Computed values

Task: estimate the the RPA on two polymorphs (on r2SCAN's orbitals) result for ferroelectric orthorhombic HfO$_{2}$.
Answer: ΔE$_{RPA}$ (this structure minus the other) 18 meV per atom

Task: estimate the the RPA on two polymorphs (on r2SCAN's orbitals) result for anti-CdI2-type Ti$_{2}$O.
Answer: ΔE$_{RPA}$ (this structure minus the other) -5 meV per atom